Computed values

Crystal & Case & Method & Remark & Result \\
\hline
reaction 4 Ti(CH3)Cl3(g) + 3/2 (CH3)2NNH2(g) → TiN(s) + 3 TiCl4(g) + 1/2 HN(CH3)2(g) + CH3NCH2(g) + 2 CH3(g) + 2 CH4(g) + 1/2 NH3(g) & - & r2SCAN+rVV10//rev-vdW-DF2 & this method missed its lab check, putting depositions too far uphill & ΔEel for the reaction -1.98 eV; thermodynamic driving force as ΔG of reaction at 200 °C, each gas at 1 bar -4.15 eV; thermodynamic driving force as ΔG of reaction at 300 °C, each gas at 1 bar -4.54 eV; thermodynamic driving force as ΔG of reaction at 400 °C, each gas at 1 bar -4.93 eV \\
cubic yttrium oxide & Fe(Y), Y site type: 6 × O at mean 2.28 Å, spin polarization 4 μB at q = +1 and 5 μB at q = 0 & HISS & such values missed their lab check & Franck–Condon shift dFC in charge state +1, from the geometry of charge state 0 1.09 eV; Huang–Rhys factor S for relaxation in charge state +1 from the geometry of charge state 0 25; effective harmonic phonon energy of the q = +1 potential energy curve in the +1/0 configuration coordinate diagram 39 meV; Franck–Condon shift dFC in charge state 0, from the geometry of charge state +1 1.47 eV; Huang–Rhys factor S for relaxation in charge state 0 from the geometry of charge state +1 36; effective harmonic phonon energy of the q = 0 potential energy curve in the +1/0 configuration coordinate diagram 37 meV \\